We ran HSE on an Al–Y defect pair (Al_Ti–Y_Ti) in anatase TiO2 (remark: the host may rearrange around Al_Ti–Y_Ti(+1); a lower state of Al_Ti–Y_Ti(+1) may be missing) and found that its E(+/0) - E_VBM is 0.84 eV and its donor ionization energy (+/0) is 2.81 eV.
We ran DD-RSH-CAM on a P monovacancy (V_P) in chalcopyrite GaAs0.5P0.5 (remark: further charges may be stable) and found that its E(3+/+) - E_VBM is 0.03 eV, its E_CBM - E(3+/+) is 2.10 eV, its E(+/-) - E_VBM is 0.93 eV, its E_CBM - E(+/-) is 1.20 eV, its E(-/3-) - E_VBM is 1.97 eV and its E_CBM - E(-/3-) is 0.16 eV.
We ran HSE on a (10-10)-oriented trigonal Sr3Ga3SbSi2O14 surface (P321, trigonal) (O-terminated, with Sr beneath, from the bulk band edges) and found that its ionization potential is 8.30 eV.
We ran r²SCAN on a Be–S defect pair (Be_Ga–S_O) in monoclinic Ga2O3 and found that its lowest calculated energy vs. the NN pair (charge -1, separation 3.3 Å) is 0.40 eV, its lowest calculated energy vs. the NN pair (charge -1, separation 3.55 Å) is 0.46 eV, its lowest calculated energy vs. the NN pair (charge -1, separation 4.29 Å) is 0.33 eV and its lowest calculated energy vs. the NN pair (charge -1, separation 4.49 Å) is 0.37 eV.
We ran r²SCAN on yttrium dissolved at low concentration in D019 Ni3In (remark: it replaces In; with a chemical potential of -0.44 eV for the replaced atom) and found that its solution energy referenced to the solute's elemental chemical potential is -0.81 eV.
When S on N's site in Ge2ON2 (Cmc21) (in equilibrium with the phases into which the crystal would decompose) is calculated with r2SCAN with HSE06 band edges, the midgap formation energy is 1.38 eV.
When a random alloy of Ta1.25V0.75O5 (C2/c) is calculated with r²SCAN, the ΔE_mix is 21.1 meV per atom, the alloy interaction parameter is 0.316 eV per shared site, the mass per unit volume is 7.20 g/cc and the excess volume relative to Vegard's law is 0.5 %.
We ran r2SCAN+U on the (011) surface of MnSO4 (Cmcm) (ending in 2 O over 2 O and S, from the bulk band edges) and found that its EA is 2.60 eV.